a free-standing (010) film of 6 cation layers cut from monoclinic (P21/c) ZrO2, with 1 H2O taken up on each face per 27 Å² cell
functional: r2SCAN+rVV10
remark: not checked against measurements
relative energy ΔE taking the bulk m-phase (P21/c) and isolated H₂O at 0 K as zero: 210.8 meV per cation